DFT results

Q: What does HSE06 give for Zr substituting for Nb (site 2 of 3) in Nb5Cr (Cmmm) (2.22% Zr) (remark: doubtful)?
A: The electronic density of states near the Fermi level (within about 0.4 eV) is 0.936 states/eV per atom.